Computed values

When the reaction Ru(EtCp)* + H2 → RuH(EtCp)* + H* (with that H on an atom that held the fragment) on TiN(111), with a full layer of O in the places of the next N, and H on one O in three, carrying the product of O-H* + Ru(EtCp)(NC4H4) → O-Ru(EtCp)* + pyrrole (0.93 nm² cell, gas at 10 Pa) is calculated with transition-state theory on rev-vdW-DF2//r2SCAN+rVV10 (remark: not checked against measurements; the precursor's own reaction is doubtful), the Arrhenius activation energy of the reaction from the adsorbed state at 250 °C is 0.67 eV, the base-10 logarithm of the unimolecular rate constant from the adsorbed state in s⁻¹ at 250 °C is 4.9, the log10 of the rate constant of the reverse reaction in s⁻¹ at 250 °C is 12.4 and the lg(rf / s⁻¹) per site, reverse reaction excluded, T = 250 °C is -2.8. When the reaction C8H10N* + H2 → PhNMe2 + H* at a full inhibitor layer of N,N-dimethylaniline (bound by PhNMe2 → C8H10N* + ½ H2; 2.0 per nm²) on bare W(110) (1.48 nm² cell, gas at 10 Pa) is calculated with transition-state theory on rev-vdW-DF2//r2SCAN+rVV10 (remark: r2SCAN+rVV10 missed its lab check on layers' densities and losses), the Arrhenius activation energy of the reaction from the adsorbed state at 250 °C is 0.42 eV, the base-10 logarithm of the unimolecular rate constant from the adsorbed state in s⁻¹ at 250 °C is 5.9 and the log10 of the probability of reaction per gas-surface collision at 250 °C is -14.3. When the reaction Ru(EtCp)2 → C14H17Ru* + H* (by C-H scission; Ru(EtCp)2 = bis(ethylcyclopentadienyl)ruthenium) at a full inhibitor layer of (dimethylamino)trimethylsilane (bound by SiMe3(NMe2) → SiC5H14N* + ½ H2; 1.9 per nm²), less one molecule per cell, on clean (110) surface of copper (surface cell area 1.08 nm²) is calculated with rev-vdW-DF2//r2SCAN+rVV10 (remark: not checked against measurements), the ΔETS (vs. separated reactants) is 0.16 eV, the activation barrier relative to the adsorbed state is 1.23 eV, the transition-state destabilization by the inhibitor (positive if raised), inhibited minus uninhibited surface at their respective best sites is 0.10 eV and the energy of the adsorbed products relative to the separated reactants is -0.85 eV. We ran RPBE//r2SCAN+rVV10 on the reaction C3H9Si* + H2O → C3H10OSi + H* at a full inhibitor layer of (dimethylamino)trimethylsilane (bound by SiMe3(NMe2) + H* → SiC3H9* + C2H7N; 2.5 per nm²) on disordered RuO2 layer on Ru(0001), with 3.8 OH per nm² (a model of ruthenium's native oxide) (surface cell area 1.57 nm²) (remark: r2SCAN+rVV10 missed its lab check on layers' densities and losses; a higher saddle may lie on the way; a lower path may exist; its electronic state is in doubt; one patch of a glass that a learned potential made) and found that its activation barrier relative to the adsorbed state is 1.94 eV and its ΔETS (vs. separated reactants) is 1.75 eV. When the reaction N-H* + RuCp2 → N-Ru(C5H5)* + CpH (RuCp2 = bis(cyclopentadienyl)ruthenium) on β-Si3N4(0001) surface terminated with 6.0 Si-H and 6.0 NH groups per nm² (surface cell area 1.50 nm²) is calculated with optB88-vdW//r2SCAN+rVV10 (remark: not checked against measurements; other bonds change too), the energy of the separated products relative to the separated reactants is 1.38 eV. When the reaction Si-H* + HfCp(NMe2)3 → Si-Hf(C5H5)(NMe2)2* + HNMe2 (HfCp(NMe2)3 = (cyclopentadienyl)tris(dimethylamido)hafnium) on Si0.5Ge0.5(100)-(2×1), with one H on each dimer atom (1.22 nm² cell) is calculated with ωB97M-V//r2SCAN+rVV10 (remark: r2SCAN+rVV10 missed its lab check on barriers; one random arrangement of the alloy), the activation barrier relative to the adsorbed state is 0.78 eV and the ΔETS (vs. separated reactants) is -0.03 eV. When H2 adsorbed on Ru(C6H6)(chd)-exposed amorphous TiO2 (4.1 OH·nm⁻²) carrying O-Ru(C6H6)(chd·H)* from reaction with O-H* (1.46 nm² supercell, gas pressure 10 Pa) is calculated with transition-state theory on optB88-vdW//r2SCAN+rVV10 (remark: not checked against measurements; one patch of a glass that a learned potential made), the log10(θ) at adsorption-desorption equilibrium for the intact molecule, 250 °C, reactions ignored is -7.4. When H2 adsorbed on a full inhibitor layer of iodoethane (bound by EtI → C2H5* + I*; 2.6 per nm²) on clean (110) surface of molybdenum (surface cell area 1.54 nm²) is calculated with r2SCAN+rVV10 (remark: this method missed its lab check on layers' densities and losses), the non-dissociative adsorption energy (negative if bound) is -0.05 eV. When the reaction O-H* + SiCl4 → O-SiCl3* + HCl on a-HfO2 with a surface OH coverage of 6.7 per nm² (1.19 nm² supercell, gas pressure 10 Pa) is calculated with transition-state theory on optB88-vdW//r2SCAN+rVV10 (remark: r2SCAN+rVV10 missed its lab check on sticking probabilities; a lower path may exist; an adduct forms first, over the path's highest saddle; one patch of a glass that a learned potential made; the saddle may be that of another motion), the log10(net TOF / s⁻¹) at 150 °C, without competing reactions is 1.4, the log10(net TOF / s⁻¹) at 250 °C, without competing reactions is 1.3, the log10(net TOF / s⁻¹) at 350 °C, without competing reactions is 1.2 and the log10(net TOF / s⁻¹) at 450 °C, without competing reactions is 1.2. We ran transition-state theory on optB88-vdW//r2SCAN+rVV10 on the reaction [C6H6N]* + MoO2Cl2 → Cl* + [C6H6N]MoO2Cl at a full inhibitor layer of aniline (bound by aniline + OH* → C6H6N* + H2O; 3.6 per nm²), less one molecule per cell, on wurtzite CoO(0001) with 5.7 bridging OH per nm² (a model of cobalt's native oxide) (1.40 nm² cell, gas at 10 Pa) (remark: not checked against measurements; an unconfirmed saddle; this method nearly closes the oxide's gap; with estimated vibrations) and found that its Arrhenius activation energy of the reaction from the adsorbed state at 400 °C is 0.55 eV, its base-10 logarithm of the unimolecular rate constant from the adsorbed state in s⁻¹ at 400 °C is 9.1, its log10 of the rate constant of the reverse reaction in s⁻¹ at 400 °C is 11.3 and its log10 of the probability of reaction per gas-surface collision at 400 °C is 0.0. When the reaction Cl* + RuO4 → RuO4Cl* (bound by one of its O in the place of that Cl) on α-cristobalite SiO2(101) slab terminated with chlorine at 4.9 atoms/nm² (surface cell area 1.63 nm²) is calculated with optB88-vdW//r2SCAN+rVV10 (remark: not checked against measurements), the energy of the adsorbed products relative to the separated reactants is 0.15 eV. When the reaction HfCp2Me2 → C12H15Hf* + H* (by C-H scission; HfCp2Me2 = bis(cyclopentadienyl)dimethylhafnium) at a full inhibitor layer of acetic acid (bound by AcOH → C2H3O2* + ½ H2; 7.6 per nm²), less one molecule per cell, on bare Ru(0001) (1.57 nm² cell) is calculated with r2SCAN+rVV10 (remark: not checked against measurements; a higher saddle may lie on the way; from a constrained structure, not a true saddle; the inhibitors move aside, over an unknown barrier), the ΔETS (vs. separated reactants) is 2.22 eV, the activation barrier relative to the adsorbed state is 2.72 eV and the transition-state destabilization by the inhibitor (positive if raised), inhibited minus uninhibited surface at their respective best sites is 3.61 eV. We ran r2SCAN+rVV10 on the reaction Si-H* + Hf(MeCp)2Me(OMe) → Si-OMe* + HfH(MeCp)2Me (Hf(MeCp)2Me(OMe) = methoxo(methyl)bis(methylcyclopentadienyl)hafnium) on 4H-SiC(0001) surface with each outermost Si atom capped by a single H (surface cell area 0.98 nm²) (remark: this method missed its lab check on barriers; a lower path may exist; on the hexagonally stacked one of this polytype's two terraces) and found that its activation barrier relative to the adsorbed state is 2.58 eV and its ΔETS (vs. separated reactants) is 1.98 eV. When the reaction Hf(NMe2)4 → C8H23HfN4* + H* (by C-H scission; Hf(NMe2)4 = tetrakis(dimethylamido)hafnium) at a full inhibitor layer of pyridine (bound by pyridine → C5H4N* + H*; 3.8 per nm²) on clean C54-TiSi2(001) (1.57 nm² supercell, gas pressure 10 Pa) is calculated with transition-state theory on r2SCAN+rVV10 (remark: not checked against measurements; assumes that the H is carried off; the slab has a lower form; with estimated vibrations), the log10(net TOF / s⁻¹) at 150 °C, without competing reactions is -27.6, the log10(net TOF / s⁻¹) at 250 °C, without competing reactions is -23.7 and the log10(net TOF / s⁻¹) at 350 °C, without competing reactions is -21.0. We ran rev-vdW-DF2//r2SCAN+rVV10 on MoCl5 adsorbed on a full inhibitor layer of pyridine (bound by pyridine → C5H4N* + H*; 2.0 per nm²) on amorphous MoO3 slab with a surface OH density of 4.1 per nm², modeling the native oxide on molybdenum (surface cell area 1.46 nm²) (remark: not checked against measurements; includes a rearrangement of the surface; its electronic state is in doubt; one patch of a glass that a learned potential made) and found that its non-dissociative adsorption energy (negative if bound) is -1.90 eV. We ran rev-vdW-DF2//r2SCAN+rVV10 on the reaction [C8H17O3P]H* + MoO2Cl2 → [C8H17O3P]MoO2Cl* + HCl at a full inhibitor layer of octylphosphonic acid (bound by OctPO3H2 → OctPO3H2*; 4.5 per nm²) on amorphous Al2O3 with 7.2 OH per nm² (1.11 nm² cell) (remark: not checked against measurements; from a constrained structure, not a true saddle; one patch of a glass that a learned potential made; the constraint may raise the top; the products lie above the transition state; the reference layer relaxed to a lower form; the slab has a lower form) and found that its ΔETS (vs. separated reactants) is 1.11 eV.